First-principles data

orthorhombic Ta2O5 [Cmmm] / DFT-PBE / calculated E_gap: 2.3 eV; vs lab value: Ta2O5 (phase not stated): band gap 4.0 eV (approximate)
monoclinic ordered CdAs0.5P1.5 [C2], In-on-Cd substitution, site fraction 1/8 / DFT-PBEsol / ΔE_sub: 0.4 eV
orthorhombic ZrPtGe2 [Pmn21] / DFT-PBE (remark: doubtful: it includes the strain energy of another functional's geometry) / formation enthalpy: -0.6 eV/atom
Sr3CaPd4In2 [P1] / DFT (LDA) / formation enthalpy: -0.7 eV/atom